Computed values

* α-cristobalite SiO₂(101) surface with 4.9 single silanol groups per nm², band of the Si-O stretch of O bonded to Hf and Si (mixed with the Hf-O stretch of O bonded to Hf and Si; one mode per cell) at the reacting site after the step Hf-O-H* + ZrCl4 → Hf-O-ZrCl3* + HCl (earlier: HfCl4 binds at O-H and loses Cl as HCl, then H2O replaces the grafted group's Cl with OH, releasing HCl (three times)), cell area 1.6 nm²: r²SCAN+rVV10 (remark: not checked against measurements; the product may have lower forms) infrared intensity (per cell, field normal to the surface) 310 km/mol